Calculated properties

[PW6B95-D3(BJ)//ωB97X-D3(BJ)] the gas-phase addition WOF4 + N2H4 → W(NH2NH)(OH)F4 (remark: not checked against measurements): activation enthalpy ΔH‡ at 298 K for the singlet pathway from isolated reactants = 33.2 kJ mol⁻¹
[PBEsol] (010) 180° DW in polar Pca21-phase ZrO₂, with the tetragonal pattern reversed and the polar layers shifted by half a cell, at -1% biaxial strain across the polar axis (remark: not checked against measurements; the cell's two walls differ): DW energy = 190.9 mJ/m², barrier to translate the whole wall by one step with each O remaining in its original cation tetrahedron = 325.3 mJ/m²
[r2SCAN with semicore states] amorphous InGaZnO4 of low density (5.53 g/cm³), Ga atom (bonded to 4 O at 1.82 to 1.88 Å) (the higher in coupling of 2 such), defect-free, quenched sample 1 (remark: such values missed their lab check; a learned potential made the glass): NQCC C_Q for Ga-71 = 18.2 MHz
[scalar-relativistic r2SCAN] isolated neutral Ne–Mn atom pair, lowest electronic state found, relative to the separate atoms (remark: not checked against measurements): interatomic potential at 0.4 Å = 1022.1 eV, interatomic potential at 0.45 Å = 715.8 eV, interatomic potential at 0.5 Å = 511.3 eV, interatomic potential at 0.6 Å = 279.3 eV, interatomic potential at 0.7 Å = 167.3 eV, interatomic potential at 0.8 Å = 107.8 eV
[RPBE] one layer of pseudomorphic Pt on Ru(0001) (remark: the added element's arrangement is assumed): vacuum work function = 5.34 eV
[transition-state theory on ωB97M-V//r2SCAN+rVV10] β-Si3N4(0001) with 6.0 NH2 and 6.0 NH per nm², reaction N-H* + BCl3 → N-BCl2* + HCl (first ligand exchange), 1.50 nm² cell (remark: r2SCAN+rVV10 missed its lab check on barriers; the saddle may be that of another motion): log10 k_ads→TS (k in s⁻¹) at 100 °C = -0.3, log10 k_ads→TS (k in s⁻¹) at 200 °C = 2.5, log10 k_ads→TS (k in s⁻¹) at 300 °C = 4.4, log10 k_ads→TS (k in s⁻¹) at 400 °C = 5.6
[r2SCAN+rVV10] 4H-SiC(0001), with one H on each top Si atom, after adsorbing 2.0 H per nm², 0.98 nm² cell (remark: a rebuilt layer, which a real surface needn't reach; on the hexagonally stacked one of this polytype's two terraces): initial-state mean Bader charge of the surface carbon atoms that go on to bond 1 added H = -2.89 e, mean atoms-in-molecules (AIM) Bader charge after the modification for surface C having 1 added H in its coordination shell = -2.11 e, ⟨d(C–Si)⟩ of the intact back bonds before modification for surface C bonded to 1 of the added H atoms = 1.879 angstrom, mean d(C–Si) of intact back bonds, post-modification, surface C with 1 added H = 1.931 angstrom
[scalar-relativistic r2SCAN] isolated neutral Si–Hg atom pair, lowest electronic state found, spin-unrestricted: net number of unpaired electrons at 1.2 Å = 2, net number of unpaired electrons at 1.3 Å = 2, net number of unpaired electrons at 1.4 Å = 2, net number of unpaired electrons at 1.5 Å = 2, net number of unpaired electrons at 1.6 Å = 2, net number of unpaired electrons at 1.8 Å = 2
[PBEsol on HSE06 geometries] wurtzite ZnO (P6₃mc, hexagonal), In-on-Zn substitution adjacent to a Zn-site vacancy, charge 0, spin 1/2, about C1 symmetry, nucleus: Zn with 4 O at 1.96 to 1.98 Å, 4.8 Å from the atom with the most spin (remark: the isotropic part lacks core polarization): ⁶⁷Zn isotropic hyperfine interaction A_iso = -2.88 MHz, ⁶⁷Zn dipolar hyperfine coupling T (A∥ = a_iso + 2T) = 0.44 MHz
[r2SCAN ΔSCF on r2SCAN+rVV10 geometries] Mo(110)-(2×1)-O (θ = 1/2, 3-fold hollow sites), O atom (in CH3O; bonded to C, and to 3 Mo of the surface) of reacted SiMe3(OMe) (split into C3H9Si (on O) and CH3O (on Mo)), coverage 0.89 per nm² (remark: not checked against measurements; other products may be lower): core-level O 1s binding-energy shift (relative to O bonded to C and Si in gaseous SiMe3(OMe), after adding the adsorbate-free surface's work function) = -0.41 eV, initial-state part of the O 1s shift (relative to O bonded to C and Si in gaseous SiMe3(OMe), after adding the adsorbate-free surface's work function) = 3.05 eV, final-state (screening) part of the O 1s shift (relative to O bonded to C and Si in gaseous SiMe3(OMe), after adding the adsorbate-free surface's work function) = -3.46 eV
[transition-state theory on r2SCAN+rVV10] amorphous HfO2 with 6.7 OH per nm², reaction O-H* + MoCl5 → O-MoCl4* + HCl at a full inhibitor layer of acetic acid (bound by AcOH + OH* → C2H3O2* + H2O; 6.7 per nm²), less one molecule per cell,, 1.19 nm² cell, gas at 10 Pa (remark: not checked against measurements; a surface atom is drawn up, over an unknown barrier; from a constrained structure, not a true saddle; one patch of a glass that a learned potential made; with estimated vibrations): activation energy of the reaction from the adsorbed state, from the local Arrhenius slope at 400 °C = 2.93 eV, log10(ν / s⁻¹) of the reaction out of the adsorbed state at 400 °C = 13.2, log10 of the rate constant from the adsorbed state in s⁻¹ at 400 °C = -8.8, log10 of the fraction of impinging molecules that react at 400 °C = -17.2
[transition-state theory on rev-vdW-DF2//r2SCAN+rVV10] clean TiN(100), reaction MoO2Cl2 → MoO2Cl2* (between the inhibitors) at a full inhibitor layer of pivalic acid (bound by tBuCOOH → C5H9O2* + ½ H2; 3.9 per nm²), less one molecule per cell,, 1.78 nm² cell, gas at 10 Pa (remark: not checked against measurements; from a constrained structure, not a true saddle; the top may be a constrained point on the way into the layer; with estimated vibrations): base-10 logarithm of the reverse rate coefficient in s⁻¹ at 400 °C = -4.3, log10 of the fraction of impinging molecules that react at 400 °C = -6.2